We ran rev-vdW-DF2//r²SCAN+rVV10 on the removal of one surface atom as Cu(g) on N/Cu(111) with 4.6 N atoms nm⁻² adsorbed on the originally clean surface (0.66 nm² cell) (remark: not checked against measurements; a rebuilt layer, which a real surface needn't reach; an upper bound) and found that its removal energy (at the easiest site found, with any ligands taken from the surface) is 4.05 eV.
We ran r²SCAN+rVV10 on (cyclopentadienyl)tris(dimethylamido)hafnium adsorbed on a full inhibitor layer of (dimethylamino)trimethylsilane (bound by SiMe3(NMe2) + H* → SiC3H9* + C2H7N; 2.8 per nm²), less one molecule per cell, on amorphous SiO2 with 4.1 OH per nm² (1.45 nm² cell) (remark: one patch of a glass that a learned potential made; the slab has a lower form) and found that its shortest distance from the molecule's H to the surface's O is 2.47 Å, its height of the precursor's Hf above the undisturbed layer's top heavy atom is 2.2 Å and its net Bader charge of the adsorbed molecule is 0.02 e.
We ran r²SCAN on HfO2 (P21/c, No. 14) (baddeleyite structure, axes a < b < c, β = 100°, in compression along [010], other stresses relaxed) and found that its Young's modulus (at small strain) is 276 GPa.
When Zn at the (11-21)[1-100] symmetric tilt grain boundary in hcp Ru (one solute atom per 0.84 nm²) is calculated with r²SCAN (remark: not checked against measurements; the host has moments that may be an artifact), the free-surface segregation energy from a substitutional site in bulk Ru (negative if bound) (solute left where the cleavage finds it) is -1.83 eV.